RPBE//r2SCAN+rVV10 gives the etch step (*Si)3SiCl + H2O(g) + H2O(g) → (*Si)3Si(OH) + HCl(g) + H2O(g) (H2O replacing Cl, with a second H2O as the proton's relay) on Si(111) whose top-layer Si atoms each carry one Cl (1.15 nm² cell) (remark: r2SCAN+rVV10 missed its lab check on barriers) an activation barrier (from the adsorbed state) of 1.71 eV, a transition-state energy (relative to the separated reactants) of 1.62 eV and a reverse barrier (from the adsorbed products) of 1.78 eV.

RPBE//r2SCAN+rVV10 predicts that the reaction Al-O-H* + Zr(NMe2)4 → Al-O-Zr(NMe2)3* + HNMe2 (next cycle's ligand exchange; following O-H* + AlMe3 → O-AlMe2* + CH4 and then O-AlMe2* + H2O → O-AlMe(OH)* + CH4 and then O-AlMe(OH)* + H2O → O-Al(OH)2* + CH4; the grafted Al is bonded to one O and one OH of the surface) on α-cristobalite SiO2(101) with 4.9 single silanols per nm² (1.63 nm² cell) (remark: r2SCAN+rVV10 missed its lab check on barriers; a lower path may exist; other bonds change too; the starting surface has a lower form) has an activation barrier (from the adsorbed state) of 0.58 eV, a transition-state energy (relative to the separated reactants) of 0.03 eV, a reverse barrier (from the adsorbed products) of 1.10 eV and an overall barrier (largest rise from any state to a later one, desorption included) of 0.75 eV.

HSE06-D3(BJ)//r2SCAN+rVV10 gives the reaction F* + H* → HF(g) (recombinative desorption) at an adatom and the nearest rest atom (Ge-F and Ge-H) on otherwise clean Si(111)-2×2 with adatoms (1.54 nm² cell) (remark: r2SCAN+rVV10 missed its lab check on barriers) an activation barrier of 1.83 eV and a reverse barrier (from the adsorbed products) of 0.56 eV.

rev-vdW-DF2//r2SCAN+rVV10 gives the reaction Zn(C2H5)2(g) → ZnC2H5* + C2H5* (dissociative adsorption) at the two atoms of one dimer (bare As and bare As) on clean InAs(001) beta2(2x4) (the dimer is a top one, 2.96 nm² cell) (remark: r2SCAN+rVV10 missed its lab check on barriers; a lower path may exist) an activation barrier (from the adsorbed state) of 1.41 eV, a transition-state energy (relative to the separated reactants) of 0.84 eV, a reverse barrier of 2.01 eV and an overall barrier (largest rise from any state to a later one) of 1.41 eV.

r2SCAN+rVV10 gives the etch step (*Ge)GeHCl2 → *GeCl + GeHCl(g) (GeHCl leaving) on slab of Ge(111) whose top-layer atoms are each capped with one H (1.25 nm² cell) (remark: this method missed its lab check on barriers; a lower path may exist; the saddle may be that of another motion) an activation barrier of 1.42 eV, a reverse barrier (from an intermediate) of 0.41 eV and an overall barrier (largest rise from any state to a later one, desorption included) of 1.78 eV.

rev-vdW-DF2//r2SCAN+rVV10 predicts that the etch step CF3I(g) → CF3 (on 1 O) + I (on 1 Al), with the surface's O-Al and O-Al formed, and O-Al parted (CF3I breaking its C-I bond) on bare a-Al2O3 (1.11 nm² cell) (remark: not checked against measurements; one patch of a glass that a learned potential made) has an activation barrier (from the adsorbed state) of 1.28 eV, a transition-state energy (relative to the separated reactants) of 0.77 eV and a reverse barrier of 2.38 eV.

HSE06-D3(BJ)//r2SCAN+rVV10 predicts that the reaction O-H* + InMe3 → O-InMe2* + CH4 (first ligand exchange) on β-Si3N4(0001) with 6.0 OH and 6.0 NH per nm² (1.50 nm² cell) (remark: r2SCAN+rVV10 missed its lab check on barriers) has an activation barrier (from the adsorbed state) of 0.65 eV, a transition-state energy (relative to the separated reactants) of -0.21 eV, a reverse barrier (from the adsorbed products) of 1.53 eV and an overall barrier (largest rise from any state to a later one, desorption included) of 0.65 eV.

r2SCAN+rVV10 predicts that the reaction Cl* + H* → HCl(g) (recombinative desorption) at two top atoms that face each other across a trough (Al-Cl and Sb-H) on otherwise adsorbate-free AlSb(110) surface (1.61 nm² cell) (remark: this method missed its lab check on barriers; a lower path may exist; no saddle was found) has an activation barrier of 1.37 eV.

rev-vdW-DF2 on r2SCAN+rVV10 geometries gives the reaction Si-H + HCl → Si-Cl + H2 of one molecule with one Si-H bond in a-Si:H with 10 at.% H (H12Si108 model) (mean over 3 typical bonds) (remark: barely checked against measurements; a learned potential made the glass; probably about 0.2 eV too low, to judge by coupled cluster on molecules) an activation barrier (from the molecule's lowest state beside the bond) of 0.13 eV.

r2SCAN+rVV10 predicts that the ligand transfer F* + Si(CH3)4 → CH3* + SiF(CH3)3, which hands CH3 to the added Ga atom (originally bonded to 6 F) on GaF3(01-12) with one added GaF3 unit (2.01 nm² cell) (remark: this method missed its lab check on barriers; a higher saddle may lie on the way; a surface atom is also pulled from its site; the barrier may be largely the molecule's release from another site; the saddle covers only part of the step; the saddle may be that of another motion) has an activation barrier (from the adsorbed state) of 1.38 eV, a transition-state energy (relative to the separated reactants) of 0.31 eV and a reverse barrier (from the adsorbed products) of 2.43 eV.

rev-vdW-DF2//r2SCAN+rVV10 predicts that the reaction O-H* + SiH2Cl2 → O-SiH2Cl* + HCl (first ligand exchange) on wurtzite ZnO(10-10) with a hydroxylated surface: terminal OH 3.0 nm⁻², bridging OH 3.0 nm⁻², H2O 3.0 nm⁻² (1.34 nm² cell) (remark: r2SCAN+rVV10 missed its lab check on barriers; a higher saddle may lie on the way) has an activation barrier (from the adsorbed state) of 0.68 eV, a transition-state energy (relative to the separated reactants) of -0.13 eV, a reverse barrier (from an intermediate) of 0.94 eV and an overall barrier (largest rise from any state to a later one, desorption included) of 0.75 eV.

HSE06-D3(BJ)//r2SCAN+rVV10 predicts that the reaction SiH2Cl2(g) + H* → SiH2Cl* + HCl(g) (exchange with a surface group; the molecule's Si atom gives one of its own H atoms to the leaving group, and takes the surface's) at a surface Sn atom next to Ge on H-covered Ge(001)-2×1 (2.56 nm² cell) (remark: not checked against measurements) has an activation barrier (from the adsorbed state) of 1.57 eV, a transition-state energy (relative to the separated reactants) of 1.16 eV, a reverse barrier (from an intermediate) of 1.39 eV and an overall barrier (largest rise from any state to a later one, desorption included) of 1.57 eV.

HSE06-D3(BJ)//r2SCAN+rVV10 gives the reaction AlCH3(g) + H* → AlH(CH3)* (insertion in a surface bond) at a surface C atom at a step's edge on H-covered (0001) surface of the 4H polytype of SiC, with bilayer steps (2.62 nm² cell) (remark: not checked against measurements; a barrierless path may exist) an activation barrier (from the adsorbed state) of 1.37 eV, a transition-state energy (relative to the separated reactants) of 0.89 eV, a reverse barrier of 2.37 eV and an overall barrier (largest rise from any state to a later one) of 1.37 eV.

HSE06-D3(BJ)//r2SCAN+rVV10 gives the reaction OH* + AcOH → OAc* + H2O (surface group's replacement) on anatase TiO2(001) ALD starting surface with 4.7 terminal hydroxyls (OH) per nm² (1.28 nm² cell) (remark: not checked against measurements; a higher saddle may lie on the way; the saddle covers only a later part of the step) an activation barrier (from the adsorbed state) of 0.37 eV, a transition-state energy (relative to the separated reactants) of -0.59 eV and an overall barrier (largest rise from any state to a later one, desorption included) of 1.01 eV.

HSE06-D3(BJ)//r2SCAN+rVV10 predicts that the reaction O-H* + SiH2Cl2 → O-SiH2Cl* + HCl (first ligand exchange) on amorphous InGaZnO4 with 6.9 OH per nm² (1.16 nm² cell) (remark: r2SCAN+rVV10 missed its lab check on barriers; a higher saddle may lie on the way; one patch of a glass that a learned potential made) has an activation barrier (from the adsorbed state) of 0.69 eV, a transition-state energy (relative to the separated reactants) of -0.45 eV, a reverse barrier (from the adsorbed products) of 0.62 eV and an overall barrier (largest rise from any state to a later one, desorption included) of 0.69 eV.

ωB97M-V//r2SCAN+rVV10 predicts that the reaction SH* → S* + H* (decomposition of an adsorbed fragment; the group's H moves to a surface P atom that is three or more bonds from its site, and its S atom bonds to a surface In atom that is two bonds from its site) at two bonded surface atoms (In-SH and P-H) on otherwise clean InP(110) (1.47 nm² cell) (remark: r2SCAN+rVV10 missed its lab check on barriers) has an activation barrier (from the start of the path) of 0.93 eV and a reverse barrier (largest rise from a minimum to a saddle) of 0.25 eV.

HSE06-D3(BJ)//r2SCAN+rVV10 gives the ligand transfer F* + CCl4 → Cl* + CFCl3, which hands Cl to a top Zr atom (originally bonded to 5 F and 3 O) on fluorinated m-ZrO2(-111), F areal density 18.0 × 10¹⁴ cm⁻² (1.33 nm² cell) (remark: r2SCAN+rVV10 missed its lab check on barriers; the saddle may be that of another motion; the starting site has a lower form; the surface is metastable, as it has a lower form) an activation barrier (from the adsorbed state) of 0.95 eV, a transition-state energy (relative to the separated reactants) of 0.42 eV and a reverse barrier (from an intermediate) of 0.38 eV.

HSE06-D3(BJ)//r2SCAN+rVV10 predicts that the reaction AsH3(g) → AsH2* + H* (dissociative adsorption; AsH2 goes to the Al atom and H to the N atom) at two bonded surface atoms (bare Al and bare N) on clean AlN(11-20) (1.07 nm² cell) (remark: r2SCAN+rVV10 missed its lab check on barriers; a higher saddle may lie on the way) has an activation barrier (from the adsorbed state) of 1.04 eV, a transition-state energy (relative to the separated reactants) of -0.04 eV and a reverse barrier of 1.67 eV.

RPBE//r2SCAN+rVV10 gives the reaction GaH(g) + H* → GaH2* (insertion in a surface bond) at a surface N atom on H-passivated InN(000-1) (H on three top atoms in four, 1.30 nm² cell) (remark: not checked against measurements) an activation barrier (from the adsorbed state) of 1.20 eV, a transition-state energy (relative to the separated reactants) of 0.30 eV and a reverse barrier of 1.07 eV.

r2SCAN+rVV10 gives the reaction Sn(NMe2)4 → Sn(NMe2)3* + NMe2* (dissociative adsorption) on bare m-HfO2(-111) (1.31 nm² cell) (remark: this method missed its lab check on barriers; a higher saddle may lie on the way; a lower path may exist; crowded by its periodic images; the saddle covers only a later part of the step) an activation barrier (from the adsorbed state) of 0.59 eV, a transition-state energy (relative to the separated reactants) of -2.89 eV and an overall barrier (largest rise from any state to a later one) of 0.59 eV.

RPBE//r2SCAN+rVV10 gives the ligand transfer F* + BCl3 → Cl* + BFCl2, which hands Cl to a top Sc atom (originally bonded to 5 F; already with 2 Cl in place of as many F) on fivefold-coordinated site on ScF3(100) (1.62 nm² cell) (remark: r2SCAN+rVV10 missed its lab check on barriers; a higher saddle may lie on the way; other bonds change too; the saddle covers only a later part of the step) an activation barrier (from the adsorbed state) of 0.28 eV, a transition-state energy (relative to the separated reactants) of 0.14 eV and an overall barrier (largest rise from any state to a later one, desorption included) of 0.30 eV.

rev-vdW-DF2//r2SCAN+rVV10 predicts that the etch step *Ga + *NH + HF(g) + H2O(g) → *Ga-F + *NH-H + H2O(g) (HF splitting its H-F bond over Ga and NH, with H2O as the proton's relay) on slab of GaN(10-10) with one NH2 adsorbed at each top-layer Ga site and one H at each top-layer N site (0.99 nm² cell) (remark: not checked against measurements; a lower path may exist) has an activation barrier (from the adsorbed state) of 2.45 eV, a transition-state energy (relative to the separated reactants) of 1.01 eV and a reverse barrier (from the adsorbed products) of 0.24 eV.

rev-vdW-DF2//r2SCAN+rVV10 predicts that the reaction H2(g) + Cl* → H* + HCl(g) (exchange with a surface group; the molecule's H atom bonds to the surface group's Cl atom, and the rest of the molecule stays on the surface) at a surface Ga atom on otherwise adsorbate-free GaSb(110) surface (a neighbouring Sb bears H, 1.58 nm² cell) (remark: not checked against measurements) has an activation barrier (from the adsorbed state) of 0.94 eV, a transition-state energy (relative to the separated reactants) of 0.87 eV, a reverse barrier (from the adsorbed products) of 0.17 eV and an overall barrier (largest rise from any state to a later one, desorption included) of 1.21 eV.

HSE06-D3(BJ)//r2SCAN+rVV10 predicts that the reaction C2H5* + H* → C2H6(g) (recombinative desorption) at two top atoms that face each other across a trough (Al-C2H5 and As-H) on otherwise adsorbate-free AlAs(110) surface (1.36 nm² cell) (remark: r2SCAN+rVV10 missed its lab check on barriers) has an activation barrier of 0.98 eV and a reverse barrier (from the adsorbed products) of 1.70 eV.

rev-vdW-DF2//r2SCAN+rVV10 gives the reaction F* + SiF3* → SiF4 (ligand's removal by a reducing agent's fragment; following SiF4 → SiF3* + F*; the grafted Si is bonded to two Cu of the surface) on adsorbate-free Cu(111) (0.88 nm² cell) (remark: not checked against measurements) an activation barrier of 0.26 eV and a reverse barrier (from the adsorbed products) of 0.20 eV.

ωB97M-V//r2SCAN+rVV10 gives the reaction O-H* + Sn(OMe)4 → O-Sn(OMe)3* + MeOH (first ligand exchange) on hydroxylated rutile SnO2(110) with 4.7 terminal and 4.7 bridging OH groups per nm² (1.29 nm² cell) (remark: r2SCAN+rVV10 missed its lab check on barriers; a barrierless path may exist; a lower path may exist; other bonds change too; sensitive to the slab's thickness) an activation barrier (from the adsorbed state) of 0.45 eV, a transition-state energy (relative to the separated reactants) of -1.48 eV, a reverse barrier (from the adsorbed products) of 0.02 eV and an overall barrier (largest rise from any state to a later one, desorption included) of 1.05 eV.

ωB97M-V//r2SCAN+rVV10 gives the ligand transfer F* + SiBr4 → Br* + SiFBr3, which hands Br to a top Mg atom (originally bonded to 5 F) on MgF2(110) (1.58 nm² cell) (remark: r2SCAN+rVV10 missed its lab check on barriers) an activation barrier (from the adsorbed state) of 0.66 eV, a transition-state energy (relative to the separated reactants) of -0.10 eV and a reverse barrier (from the adsorbed products) of 0.54 eV.

r2SCAN on r2SCAN+rVV10 geometries predicts that the reaction Zr-O + NH3 → Zr-NH2 + H-O of one molecule with one Zr-O bond in glassy Zr2Al2O7 (at one 2.02 Å bond picked as typical, with the attacked Zr bonded to 7 O, and the leaving O to 1 Al and 2 Zr at angles of 106° and 121° to the bond) (remark: barely checked against measurements; a learned potential made the glass; other bonds change too; probably about 0.2 eV too low, to judge by coupled cluster on molecules; the search is unsure in glasses with a metal; includes the molecule's move from another atom, where it may react more easily; the attacked bond doesn't fully break) has an activation barrier (from the molecule's lowest state beside the bond) of 0.43 eV.